First-principles data

1. AgBi2S4 (Fd-3m): r²SCAN+rVV10 average net Bader charge per Ag atom 0.53 e, average net Bader charge per Bi atom 1.37 e, average net Bader charge per S atom -0.82 e
2. CeCm3N4 (Cmmm): DFT-r2SCAN absolute local spin moment on Ce including SOC 0.43 μ_B, Cm spin moment magnitude (with SOC) 6.29 μ_B
3. cubic YCu4Ag (F-43m, no. 216): DFT-r2SCAN density of states at the Fermi level 0.59 per eV per atom
4. Y2Ir2Sn (C2/c): DFT-r2SCAN yttrium 4d density of states at the Fermi energy per eV per yttrium atom 0.75, iridium 5d density of states at the Fermi energy per eV per iridium atom 0.51, tin 5s density of states at the Fermi energy per eV per tin atom 0.038, tin 5p density of states at the Fermi energy per eV per tin atom 0.40
5. tetragonal La2Cu3ZnGe4 (P-4m2, no. 115): DFT-r2SCAN bare Drude plasma energy 4.03 eV, minimum principal-axis bare plasma energy ħω_p,min 3.26 eV, lowest bulk plasmon energy 14.41 eV, solar-weighted absorptance of an optically thick sample 43 %, luminous transmittance T_lum for a 10 nm thin film 22 %, width of the photon-energy range with hyperbolic dispersion 0.00 eV
6. Bi3CuS5 (C2/m): DFT-r2SCAN E(VB) − E(VB−1) 0.38 eV
7. tetragonal La2SnO (P4/nmm, no. 129): r²SCAN+rVV10 modulus of rigidity (G) 32.4 GPa, modulus of elasticity 84.4 GPa, ν 0.30, calculated density 6.51 g/cm3, bulk modulus of elasticity 70.4 GPa, universal anisotropic index 1.7
8. triclinic C11H10CdN2O5 (P-1, no. 2): r²SCAN+rVV10 formation energy per atom -0.44 eV atom⁻¹